DFT results

Crystal; Case; Functional; Remark; Result
vacuum-separated HfO₂ (101) slab containing 8 cation planes and constructed from the tetragonal structure (space group P42/nmc); indexed on a 3.6 × 3.6 × 5.2 Å cell, bare; r²SCAN+rVV10; "not checked against measurements; the k-mesh can miss a band edge"; "IP (average of both sides) 7.15 eV; χ (mean of both faces) 2.42 eV; calculated energy band gap (counting any surface states) 4.7 eV"
a free-standing (110) film of 8 cation layers cut from monoclinic (P21/c) ZrO2; with 3 HCl taken up on each face per 39 Å² cell; one-shot HSE06 on r²SCAN+rVV10 orbitals and geometries; "this method missed its lab check; sensitive to the arrangement of H; the k-mesh can miss a band edge"; ionization energy from the bulk VBM averaged over both surfaces 9.57 eV
vacuum-separated Hf₀.₅Zr₀.₅O₂ (111) slab containing 5 cation planes and constructed from the non-centrosymmetric orthorhombic structure (space group Pca2_1); polar axis c, Hf and Zr in alternate planes, with 2 H2O taken up on each face per 45 Å² cell; r²SCAN+rVV10; "not checked against measurements; sensitive to the arrangement of H; the k-mesh can miss a band edge"; "ionization potential of the positively poled surface 5.71 eV; IE of the P⁻ face 7.14 eV; electron affinity (positive polarization face) 2.33 eV; χ (P⁻ surface) 3.76 eV; calculated energy band gap (counting any surface states) 3.4 eV"